Simulation summary

Ca2AuO2Br (space group R-3m) by r2SCAN -> V/N 20.0 Å³ per atom
Ag₃AuSn (space group No. 8) by MACE-MPA-0 (machine-learned potential) -> V/N 19.1 Å³ per atom